Calculated properties

With r2SCAN meta-GGA, we obtain for monoclinic La₄Hf₃ZrGe₄ (lanthanum hafnium zirconium germanide) [C2/m, no. 12] an average distance from Zr to its 8 nearest neighbors of 2.968 Å and an average distance from Hf to its 8 nearest neighbors of 2.954 Å. Calculations on monoclinic ZrS₃ (zirconium sulfide) [P2₁/m, no. 11] with HSE06+D3 yield an average distance from Zr to its 8 nearest neighbors of 2.626 Å. Calculations on orthorhombic HfNi₃Pt₃Zn₃Zr₂ [Imm2, no. 44] with r2SCAN meta-GGA yield an average distance from Zr to its 8 nearest neighbors of 2.714 Å. With HSE06+D3, we obtain for monoclinic Br₂S₂Zr [C2/m, no. 12] an average distance from Zr to its 8 nearest neighbors of 2.674 Å.